Computed values

formula  symmetry  case  theory  remark  result
Sn$_{2}$GeO$_{6}$  P321  -  r²SCAN+rVV10  -  calculated E$_{g}$ 2.27 eV
Pt$_{13}$B$_{2}$  P$\bar{1}$  -  DFT-r2SCAN  -  density 18.62 g/cm3; E$_{compound}$ − E$_{competing}$ phases 24 meV per atom; atomization energy per atom 5.85 eV per atom; DOS(E$_{F}$) 0.57 per eV per atom
Al$_{2}$ZrGe  I4/mmm  compare: mixture  PBEsol against the same mixture relaxed again  -  formation energy with respect to competing phases (PBEsol) 8 meV per atom
VCr$_{2}$BO$_{6}$  P2$_{1}$/c  -  DFT-HSE06  -  calculated E$_{g}$ 3.09 eV
BeIr$_{2}$SrB  Fdd2  -  DFT-PBEsol  -  density 10.30 g/cm3; E$_{compound}$ − E$_{competing}$ phases 56 meV per atom; DOS(E$_{F}$) 0.30 per eV per atom
Cs2InAlF6  Fm-3m  (111) surface, another cut  r²SCAN+rVV10  may be polar  surface energy 0.58 J m⁻²
Co3Rh2Pd4  R-3m  -  DFT-r2SCAN  -  bulk modulus 204 GPa
Cd15Zn16AlPTe31  P1  (1-10) surface  DFT-r2SCAN  -  surface energy 0.29 J m⁻²
Ga$_{18}$Mg$_{11}$S$_{36}$  P1  -  DFT-HSE06  -  ΔE$_{f}$ -1.03 eV per atom
Hf2TaPbB4  Immm  -  DFT-r2SCAN  -  ΔE$_{f}$ -0.78 eV per atom
Hf2Al  P63/mmc  (10-10) surface  DFT-r2SCAN  -  surface energy 2.14 J m⁻²
AuSbO$_{4}$  P2/m  -  r²SCAN+rVV10  -  ΔE$_{f}$ -0.90 eV per atom